Task: estimate the r2SCAN+D3(BJ)-ATM result for As4 Rh4 S1 Te3 (Cm) (on the lattice of Rh4As4Se3S).
Answer: density of states within about 0.4 eV of the Fermi level 0.085 states/eV per atom

Task: estimate the PBEsol result for NbMo3S2Se6 (P3m1).
Answer: density of states within about 0.4 eV of the Fermi level 0.222 states/eV per atom

Task: estimate the rev-vdW-DF2 result for Cu1 Hf1 Ta2 (P4/mmm).
Answer: density of states within about 0.4 eV of the Fermi level 0.978 states/eV per atom

Q: What does PBEsol give for Ag8 Sc2 Ti1 Zr1 (I4/mmm)?
A: The density of states within about 0.4 eV of the Fermi level is 0.470 states/eV per atom, the spin polarisation near the Fermi level is 10.10 %, the shear modulus (Hill average) is 32.22 GPa, the Young's modulus (Hill average) is 88.55 GPa, the highest zone-centre vibration of the computed cell is 240.5 cm⁻¹ and the largest spin moment on one atom is 0.632 μB.

Task: estimate the PBEsol result for Ba1 Cu2 N1 Si2 (Fmmm).
Answer: density of states within about 0.4 eV of the Fermi level 0.315 states/eV per atom and highest zone-centre vibration of the computed cell 947.0 cm⁻¹

Q: What does HSE06 give for Mo1 Nb2 Zr1 (Cmmm)?
A: The density of states within about 0.4 eV of the Fermi level is 0.907 states/eV per atom.

Q: What does SCAN give for PdSe5 (P2/m)?
A: The density of states within about 0.4 eV of the Fermi level is 0.335 states/eV per atom.

Q: What does PBEsol give for ordered In3Se1.5S0.5 (Pm)?
A: The density of states within about 0.4 eV of the Fermi level is 0.280 states/eV per atom, the highest zone-centre vibration of the computed cell is 181.8 cm⁻¹ and the energy of mixing from In3Se2 and In3S2 in the R-3m structure is 2.883 meV/atom.

Task: estimate the PBEsol result for Ge8 Pb3 Si5 (R3m) (on the lattice of Sn3Si5Ge8).
Answer: density of states within about 0.4 eV of the Fermi level 0.179 states/eV per atom

Task: estimate the WC result for rock-salt yttrium antimonide (Fm-3m).
Answer: density of states within about 0.4 eV of the Fermi level 0.150 states/eV per atom

Q: What does WC give for ZrCuSn (P-6m2)?
A: The density of states within about 0.4 eV of the Fermi level is 0.449 states/eV per atom.

Q: What does optPBE-vdW give for Cu4 Sn1 (I4/m)?
A: The density of states within about 0.4 eV of the Fermi level is 0.280 states/eV per atom and the highest zone-centre vibration of the computed cell is 185.6 cm⁻¹.

Task: estimate the r2SCAN result for TaNb5C3 (Cm).
Answer: density of states within about 0.4 eV of the Fermi level 0.429 states/eV per atom, highest zone-centre vibration of the computed cell 654.4 cm⁻¹ and energy of mixing from Nb2C and Ta2C in the P-31m structure -1.101 meV/atom

Q: What does N12 give for Co1 Ni2 Pt5 (I4/mmm)?
A: The density of states within about 0.4 eV of the Fermi level is 1.396 states/eV per atom, the spin polarisation near the Fermi level is -44.12 %, the largest spin moment on one atom is 1.912 μB and the energy of mixing from Co3Ni and Pt3Ni in the Pm-3m structure is -4.616 meV/atom.

Q: What does r2SCAN give for germanium arsenide (C2/m)?
A: The density of states within about 0.4 eV of the Fermi level is 0.049 states/eV per atom.

Task: estimate the LDA result for CaSn2Ge2 (C2/m).
Answer: density of states within about 0.4 eV of the Fermi level 0.296 states/eV per atom

Q: What does HSE12 give for Au1 C1 Fe2 (C2/m)?
A: The density of states within about 0.4 eV of the Fermi level is 0.335 states/eV per atom, the spin polarisation near the Fermi level is -34.36 % and the largest spin moment on one atom is 3.411 μB.

Task: estimate the mBEEF result for Pd1 Ru7 Si4 (I-42m) (on the lattice of PdPt7Si4).
Answer: density of states within about 0.4 eV of the Fermi level 1.117 states/eV per atom

Q: What does LDA give for Nb6BiSb (Pm-3)?
A: The density of states within about 0.4 eV of the Fermi level is 0.706 states/eV per atom, the shear modulus (Hill average) is 85.05 GPa, the Young's modulus (Hill average) is 222.1 GPa, the highest zone-centre vibration of the computed cell is 236.0 cm⁻¹, the Poisson's ratio (Hill average) is 0.306 and the longitudinal speed of sound in a polycrystal is 5.424 km/s.

Q: What does PBEsol give for Ge2 Lu1 Ru4 Si2 Y1 (Amm2)?
A: The density of states within about 0.4 eV of the Fermi level is 0.511 states/eV per atom, the shear modulus (Hill average) is 70.19 GPa, the Young's modulus (Hill average) is 183.6 GPa, the highest zone-centre vibration of the computed cell is 404.0 cm⁻¹, the energy of mixing from YRu2GeSi and LuRu2GeSi in the I4mm structure is 0.772 meV/atom and the Poisson's ratio (Hill average) is 0.308.

Task: estimate the r2SCAN result for Ru4 V1 Zr3 (Im-3m).
Answer: density of states within about 0.4 eV of the Fermi level 0.513 states/eV per atom, spin polarisation near the Fermi level 53.94 %, highest zone-centre vibration of the computed cell 248.2 cm⁻¹, largest spin moment on one atom 1.628 μB and energy of mixing from VRu and ZrRu in the Pm-3m structure 63.21 meV/atom

Task: estimate the r2SCAN result for Hg2 In1 Y3 (P4/mmm).
Answer: density of states within about 0.4 eV of the Fermi level 0.716 states/eV per atom and highest zone-centre vibration of the computed cell 170.8 cm⁻¹

Task: estimate the AM05 result for PdNi2Zn3 (P4/mmm).
Answer: density of states within about 0.4 eV of the Fermi level 0.375 states/eV per atom

Q: What does rMS-RPBEl give for SrCdCu4O6 (Pmm2)?
A: The density of states within about 0.4 eV of the Fermi level is 0.291 states/eV per atom.